transition-state theory on PBEsol with r2SCAN+rVV10's prefactor run on single adatom of Nb at a step of type A (square microfacet) on Ir(111) (remark: the same calculation in r2SCAN+rVV10 missed its lab check on barriers) finished: adatom jump rate per path on the terrace at 25 °C = 5300 s⁻¹, adatom jump rate per path on the terrace at 100 °C = 310000 s⁻¹, adatom jump rate per path on the terrace at 250 °C = 3.2e+07 s⁻¹, adatom jump rate per path on the terrace at 400 °C = 4.1e+08 s⁻¹
transition-state theory on PBEsol with r2SCAN+rVV10's prefactor run on single adatom of Sb at a step of type A (square microfacet) on Cu(111) (remark: the same calculation in r2SCAN+rVV10 missed its lab check on barriers; only a scale, as the barrier is under 3 kT) finished: adatom jump rate per path on the terrace at 25 °C = 2.4e+11 s⁻¹, adatom jump rate per path on the terrace at 100 °C = 3.5e+11 s⁻¹, adatom jump rate per path on the terrace at 250 °C = 5.5e+11 s⁻¹, adatom jump rate per path on the terrace at 400 °C = 7e+11 s⁻¹